Simulation summary

Within PET-OMat-S+D3(BJ) (machine-learned potential), InGaTe2 [P-6m2] is found to have a volume of 32 Å³/atom.

Within r2SCAN meta-GGA, VPtSi [F-43m] is found to have a volume of 16 Å³/atom.

Within MACE-MPA-0 (machine-learned potential), Sc3GaAl2N6 [Cm] is found to have a shear modulus (Hill average) of 54.55 GPa, a Young's modulus (Hill average) of 145.1 GPa, a Poisson's ratio (Hill average) of 0.330, a longitudinal speed of sound in a polycrystal of 7.549 km/s, a transverse speed of sound in a polycrystal of 3.805 km/s and an elastic Debye temperature of 546.1 K.

Al2PAs [R3m] was studied in rSCAN, where its calculated band gap equals 1.7 eV.

Within DFT (PBEsol), Ga4B2N3P3 [P3m1] (external pressure of 6 GPa) is found to have a density of states within about 0.4 eV of the Fermi level of 0.147 states/eV per atom.

Within HSE06+D3(BJ)-ATM, 10H-ZnS is found to have a calculated smallest direct gap of 3.257 eV. Experiment gives ZnS (β, F-43m) a band gap of 3.66 eV.

Within DFT (PBE), ZrNbSe4 [P-3m1] (remark: doubtful: it includes the strain energy of another functional's geometry) is found to have a formation energy of -1.1 eV/atom.

YMo4N5 [P4/mmm] was studied in DFT-LDA, where its calculated band gap equals 0.0 eV.

Within MACE-MPA-0 (machine-learned potential), MgZn4S5 [R3m] ((0001) in-plane biaxial strain of +1.5%, no out-of-plane cell relaxation) is found to have an energy relative to the unstrained cell of 4.472 meV/atom and a mean in-plane stress, positive in tension of 2.210 GPa.

Within r2SCAN meta-GGA, MgCa2TeO6 [Fm-3m] (remark: doubtful) is found to have a hole mass (harmonic mean over directions) of 1.085 m_e.

Within PBE+U, K2Mn8O17 [C2/m] is found to have a magnetic moment of 0.9 μB/atom.

InTaS2Se2 [Pm] ((100) biaxial strain, ε = +1%) was studied in PBE+D3(BJ), where its lattice constant a equals 5.811 Å, its lattice constant b equals 3.652 Å, its lattice constant c equals 6.750 Å, its density equals 6.011 g/cm³, its mean distance to the nearest neighbour equals 2.526 Å and its shortest distance from Ta to its first shell of neighbours equals 2.399 Å.

NiCo3Si8 [Cmmm] ((010) biaxial strain, ε = +0.8%) was studied in CHGNet 0.3.0 (machine-learned potential), where its volume equals 13 Å³/atom.

VCoSi [Pnma] was studied in WC (remark: doubtful: the average over energy may be far from the value at the Fermi level itself, and can even change the other way), where its density of states within about 0.4 eV of the Fermi level equals 0.756 states/eV per atom.

antiperovskite Ca3SnO ([001], [110] shear strain component = +3.6%) was studied in WC, where its energy relative to the unstrained cell equals 4.866 meV/atom and its shear stress equals 1.979 GPa.

RuCo2NiSi8 [R3m] was studied in DFT (PBEsol), where its volume equals 13 Å³/atom.

BiSbSeTe2 [R3m] was studied in PBE+D3(BJ), where its volume equals 31 Å³/atom.

Within DFT-LDA, MgCdSn2O4 [P4mm] is found to have an electron effective mass of 0.41 m_e.

CaSm [R-3m] was studied in MACE-MPA-0 (machine-learned potential), where its elastic constant C44 equals 11.71 GPa, its Poisson's ratio (Hill average) equals 0.238, its longitudinal speed of sound in a polycrystal equals 3.032 km/s, its transverse speed of sound in a polycrystal equals 1.778 km/s and its elastic Debye temperature equals 176.8 K.

YSc6AlN8 [Pmm2] was studied in DFT (PBE) (remark: doubtful: the gap is so narrow that the bands may be crossed or inverted), where its calculated smallest direct gap equals 0.149 eV.

Within DFT (PBE), Ge3Si [P-4m2] is found to have an elastic constant C33 of 117.8 GPa, an elastic constant C44 of 61.26 GPa, a Poisson's ratio (Hill average) of 0.201, a Vickers hardness (empirical estimate) of 7.636 GPa, a longitudinal speed of sound in a polycrystal of 5.512 km/s and a transverse speed of sound in a polycrystal of 3.373 km/s.

CuIn [R-3m] (external pressure of 10 GPa) was studied in DFT (PBE), where its density of states within about 0.2 eV of the Fermi level equals 0.346 states/eV per atom and its mean Fermi velocity equals 12.03 10⁵ m/s.

GaN [P63/mmc] was studied in HSE06@PBE, where its calculated band gap equals 2.4 eV. In experiments on GaN (P63mc), the band gap is 3.39 eV (bulk).

Within PET-MAD-S 1.6 (machine-learned potential), cubic VC ((001) biaxial strain, ε = +0.8%) is found to have an energy relative to the unstrained cell of 2.086 meV/atom and a mean in-plane stress, positive in tension of 4.661 GPa.